Calculated properties

Crystal & Space group & Case & Method & Remark & Result \\
\hline
Be$_{12}$Nb & I4/mmm & neutral V$_\text{Be}$ center (14-fold site), cell size N$_{atoms}$ = 52 & BLYP & - & density of states within about 0.4 eV of the Fermi energy 0.224 states/eV per atom \\
Hf$_{5}$Zr$_{3}$N$_{2}$ & C2/c & neutral V$_\text{Hf}$ center (12-fold site), cell size N$_{atoms}$ = 40 & r²SCAN & - & density of states within about 0.4 eV of the Fermi energy 0.839 states/eV per atom \\
Hf4TaSSe9 & P1 & neutral Se vacancy (site 5 of 9), 30-atom cell & HSE06+D3(BJ) & - & density of states within about 0.4 eV of the Fermi energy 0.101 states/eV per atom \\
ZrTiTa$_{2}$Si$_{8}$ & C2 & - & SG4 & - & density of states within about 0.4 eV of the Fermi energy 0.422 states/eV per atom \\
LaZnSi & P6$_{3}$/mmc & Ge$_\text{Si}$ center, 1 out of 12 & HSE & - & density of states within about 0.4 eV of the Fermi energy 0.477 states/eV per atom \\
Mn$_{3}$Fe$_{4}$Co & C2/m & neutral V$_\text{Mn}$ center (next to 4 Fe and 4 Mn), cell size N$_{atoms}$ = 32 & r2SCAN+rVV10 & doubtful: the cell may not be fully relaxed & density of states within about 0.4 eV of the Fermi energy 0.789 states/eV per atom; spin polarization near E$_{F}$ -47.82 %; net spin magnetization integrated over the cell 88.72 Bohr magnetons; max. atomic spin moment m$_{s}$ 3.656 Bohr magnetons \\
TiSi$_{2}$ & P3$_{2}$12 & Ta$_\text{Ti}$ center, 1 out of 9 & LDA & - & density of states within about 0.4 eV of the Fermi energy 0.392 states/eV per atom \\
HfRu$_{3}$C & Pm-3m & Ta$_\text{Hf}$ center, 1 out of 8 & r2SCAN+SOC & - & density of states within about 0.4 eV of the Fermi energy 0.302 states/eV per atom \\
AuAg5Zn6 & C2/m & - & GGA-PBEsol & - & density of states within about 0.4 eV of the Fermi energy 0.245 states/eV per atom \\
Ta$_{2}$CrMn$_{3}$ & R-3m & - & GGA-PBEsol & - & density of states within about 0.4 eV of the Fermi energy 1.250 states/eV per atom; spin polarization near E$_{F}$ 8.25 %; max. atomic spin moment m$_{s}$ 0.864 Bohr magnetons \\
Sr$_{2}$Au$_{3}$Ga$_{4}$Bi & P-4m2 & - & GGA-PBEsol & doubtful: it relaxed to a cell whose proportions differ from the given one's by over 8% & density of states within about 0.4 eV of the Fermi energy 0.377 states/eV per atom \\
Y2ZrP3 & I4/mmm & neutral P interstitial, 30-atom cell & r²SCAN & - & density of states within about 0.4 eV of the Fermi energy 0.227 states/eV per atom \\
Zr$_{5}$Ti$_{3}$N$_{8}$ & P2/m & neutral V$_\text{Ti}$ center (site 3 of 3), cell size N$_{atoms}$ = 32 & r2SCAN+D3(BJ)-ATM & - & density of states within about 0.4 eV of the Fermi energy 0.322 states/eV per atom \\
La$_{2}$Pt$_{4}$NiGa$_{3}$ & P-4m2 & neutral Ni$_\text{Pt}$ center (site 3 of 3), cell size N$_{atoms}$ = 30 & optPBE-vdW & - & density of states within about 0.4 eV of the Fermi energy 0.639 states/eV per atom \\
Zr$_{4}$AsSe$_{5}$ & C2/m & - & TM & - & density of states within about 0.4 eV of the Fermi energy 0.393 states/eV per atom \\
AlB2-type NbB2 & P6/mmm & - & TPSS & - & density of states within about 0.4 eV of the Fermi energy 0.342 states/eV per atom \\